Simulation summary

When the recoil ejection of MoH from the surface of molybdenum (110) (clean starting surface, added hydrogen coverage 14.3 nm⁻²) (whole MoH group kicked away from the surface along its normal, ligands shared with neighbours included, 10 Mo-Mo, 2 Mo-H and 2 H-Mo surface bonds, Mo 1.08 Å below the topmost atom, 0.84 nm² slab cell at 0 K) is calculated with r2SCAN molecular dynamics (remark: not checked against measurements), the estimated final outward KE of ejected Mo following a recoil of 8.426 eV is 0.10 eV and the estimated final outward KE of ejected Mo following a recoil of 12.2 eV is 3.98 eV.